When BaAu3In3 [Pmmn] is calculated with r2SCAN, the Fermi-level density of states is 0.38 per eV per atom. When Ni3AuAs8 [R-3] is calculated with r2SCAN, the Fermi-level density of states is 0.29 per eV per atom. We ran r2SCAN on Y3Co8Ni [R-3m] and found that its Fermi-level density of states is 0.83 per eV per atom. We ran r2SCAN on ScPt3Zn2 [P-3m1] and found that its Fermi-level density of states is 0.46 per eV per atom. When Gd4BC2Br3 [P2_1/m] is calculated with r2SCAN, the Fermi-level density of states is 0.18 per eV per atom. We ran r2SCAN on Rh4IrCu [C2/m] and found that its Fermi-level density of states is 1.40 per eV per atom. When Mg6PdPt5 [Cmmm] is calculated with r2SCAN, the Fermi-level density of states is 0.20 per eV per atom. We ran r2SCAN+rVV10 on AuBiSb [C2] and found that its Fermi-level density of states is 0.32 per eV per atom. When Y6SnTe3Se2 [C2/m] is calculated with r2SCAN+rVV10, the Fermi-level density of states is 0.41 per eV per atom. We ran r2SCAN on ZrCr3Ge2 [P6_3/mmc] and found that its Fermi-level density of states is 0.41 per eV per atom. We ran r2SCAN on MgAu2Zn2 [I4/mmm] and found that its Fermi-level density of states is 0.28 per eV per atom. We ran r2SCAN on TiFe3 [Fm-3m] and found that its Fermi-level density of states is 0.66 per eV per atom.